Calculated properties

DFT-PBEsol run on Ti2Nb2C3 in C2/m, (001) surface, 15.8 Å film finished: N(E) within ~0.2 eV of EF = 0.555 states/eV per atom
DFT-PBEsol run on AgGeSi2Sr2 in Fmmm, Ga_Si center, 1 in 8 finished: substitutional energy = 0.1 eV
DFT-HSE06 run on Ti2VPd in Ama2 finished: calculated Eg = 0.0 eV
PBEsol+SOC run on C2IrU2 in I4/mmm, neutral H_i center, 25-atom cell (remark: doubtful) finished: N(E) within ~0.4 eV of EF = 1.643 states/eV per atom, total magnetic moment per cell = 5.646 μB, highest spin magnetic moment among all atomic sites = 0.698 μB, highest atom-resolved orbital moment mL in absolute value = 0.615 μB
DFT-PBEsol run on Ni5Pt3 in Cmmm, neutral O_i center, 32-atom cell, Pt-rich finished: formation enthalpy = 0.7 eV
OFR2 run on Co5Cu5Ru2 in P3m1, Au_Co center (site 5 of 5), 20% Au finished: N(E) within ~0.4 eV of EF = 0.828 states/eV per atom, degree of spin polarisation around EF = -20.59 %, total magnetic moment per cell = 6.74 μB, highest spin magnetic moment among all atomic sites = 1.763 μB
PET-OMat-S (machine-learned potential) run on Y3PTe2 in P-3m1 (remark: without LO-TO splitting) finished: highest optical phonon frequency at Γ = 285 cm⁻¹
HSE03 run on beta-wolfram, (110) surface plane, 15.1 Å film finished: calculated Eg = 0.0 eV; vs experimental value: bulk W (β, Pm-3n): band gap = 0 eV (a metal, no gap)
DFT-r2SCAN run on NiPd2Se4 in Imma finished: N(E) within ~0.4 eV of EF = 0.516 states/eV per atom
BLYP run on Al3PtTa2 in P6_3/mmc finished: N(E) within ~0.4 eV of EF = 0.412 states/eV per atom
DFT-r2SCAN run on Nb10LiGa7 in Cm, close pair (remark: doubtful: the cells may differ in a second way, such as a distortion that only some of them made, so their differences needn't come from the stated change) finished: pairwise interaction energy ΔE_int (positive = repulsive) = -1.013 eV
DFT-HSE06 run on Be3Cd2Se3Te3Zn in P31m, (10-10) surface plane, 18.3 Å film finished: calculated minimum vertical band gap = 2.532 eV
DFT (LDA) run on molybdenum monophosphide in P3m1, K_Mo center, 1 in 18 finished: N(E) within ~0.4 eV of EF = 0.412 states/eV per atom
DFT-HSE06 run on Cd7S4Se3 in R3, P_S center (site 1 of 2), 1 in 8 finished: calculated widest DOS gap near the Fermi level EF = 0.200 eV, calculated energy gap between occupied and unoccupied states = 0.000 eV
DFT-HSE06 run on Ti4VPd3 in P4/mmm, (110) surface, 8.1 Å film finished: calculated Eg = 0.0 eV
vdW-DF3-opt2 run on Hf2N3Na in P-3m1, Ag_Na center, 1 in 4 (remark: doubtful: it includes the strain energy of another functional's geometry) finished: substitutional energy = 2.3 eV